First-principles data

crystal; symmetry; system; functional; result
Ta2Mo intermetallic; P4/mmm, tetragonal; -; r2SCAN meta-GGA; resistivity times mean free path, ρλ (along c) 12.76 10⁻¹⁶ Ω m²
titanium tantalum germanide (TiTaGe); I4/mmm, tetragonal; -; r2SCAN meta-GGA; resistivity times mean free path, ρλ (along c) 15.26 10⁻¹⁶ Ω m²
Ta2WRu2 intermetallic; I4mm, tetragonal; in the Ta2WMo2 lattice; DFT (PBEsol); resistivity times mean free path, ρλ (along c) 9.616 10⁻¹⁶ Ω m²
lutetium nickel phosphide (LuNi2P2); P-3m1, trigonal; -; DFT (PBEsol); resistivity times mean free path, ρλ (along c) 11.43 10⁻¹⁶ Ω m²
TiRh2 intermetallic; P63/mmc, hexagonal; -; r2SCAN meta-GGA; resistivity times mean free path, ρλ (along c) 7.765 10⁻¹⁶ Ω m²
cobalt zinc silicide (Co2Zn2Si); P-3m1, trigonal; in the Co2Al2Si lattice; r2SCAN meta-GGA; resistivity times mean free path, ρλ (along c) 29.16 10⁻¹⁶ Ω m²
CaHf2Pt3; P4/mmm; -; r2SCAN meta-GGA; resistivity times mean free path, ρλ (along c) 20.13 10⁻¹⁶ Ω m²
Ti4SeS; P-6m2, hexagonal; -; DFT (PBEsol); "resistivity times mean free path, ρλ (along c) 197.3 10⁻¹⁶ Ω m²; Poisson's ratio (Hill average) 0.259; longitudinal speed of sound in a polycrystal 6.660 km/s; transverse speed of sound in a polycrystal 3.800 km/s; elastic Debye temperature 496.7 K"
LaIr3Pt2 intermetallic; P6/mmm, hexagonal; -; r2SCAN meta-GGA; resistivity times mean free path, ρλ (along c) 9.790 10⁻¹⁶ Ω m²
LaAuAl3 intermetallic; I4mm, tetragonal; -; SOGGA; resistivity times mean free path, ρλ (along c) 23.05 10⁻¹⁶ Ω m²
barium tantalum phosphide (BaTa2P2); I4/mmm, tetragonal; -; r2SCAN meta-GGA; resistivity times mean free path, ρλ (along c) 31.42 10⁻¹⁶ Ω m²
lutetium lanthanum oxide (LuLaO2); R-3m, rhombohedral; -; r2SCAN meta-GGA; resistivity times mean free path, ρλ (along c) 130.8 10⁻¹⁶ Ω m²
Sc3As2S; P-3m1; -; r2SCAN meta-GGA; resistivity times mean free path, ρλ (along c) 20.40 10⁻¹⁶ Ω m²
MgHf2Ir3 intermetallic; P4/mmm, tetragonal; -; DFT (PBEsol); resistivity times mean free path, ρλ (along c) 6.679 10⁻¹⁶ Ω m²
AlB2 (aluminum diboride); P6/mmm, hexagonal; -; DFT (PBEsol); resistivity times mean free path, ρλ (along c) 6.750 10⁻¹⁶ Ω m²
zinc nickel gold nitride (ZnNi2AuN); P4/mmm, tetragonal; -; r2SCAN meta-GGA; resistivity times mean free path, ρλ (along c) 10.75 10⁻¹⁶ Ω m²
rock-salt titanium carbide; -; [001] axis strained uniaxially by -1.5%; AM05; "resistivity times mean free path, ρλ (along c) 24.30 10⁻¹⁶ Ω m²; energy relative to the unstrained cell 3.682 meV/atom; uniaxial stress, positive in tension -8.196 GPa"
copper palladium nickel germanide (CuPdNi2Ge2); P4mm, tetragonal; -; DFT (PBEsol); resistivity times mean free path, ρλ (along c) 16.22 10⁻¹⁶ Ω m²
lanthanum iridium antimonide (LaIrSb); P63/mmc, hexagonal; in the LaNiSb lattice; r2SCAN meta-GGA; resistivity times mean free path, ρλ (along c) 13.93 10⁻¹⁶ Ω m²
PtAl intermetallic; P3m1, trigonal; -; r2SCAN meta-GGA; resistivity times mean free path, ρλ (along c) 19.92 10⁻¹⁶ Ω m²
SrZnPdGe2; I-4m2; on the lattice of SrMgPdGe2; DFT (PBEsol); resistivity times mean free path, ρλ (along c) 15.26 10⁻¹⁶ Ω m²
Li2Si; R-3m; -; r2SCAN meta-GGA; resistivity times mean free path, ρλ (along c) 65.66 10⁻¹⁶ Ω m²
NbAl4 intermetallic; R-3m, rhombohedral; -; r2SCAN meta-GGA; resistivity times mean free path, ρλ (along c) 12.48 10⁻¹⁶ Ω m²
TiPtCuZn intermetallic; I-4m2, tetragonal; -; r2SCAN meta-GGA; resistivity times mean free path, ρλ (along c) 11.16 10⁻¹⁶ Ω m²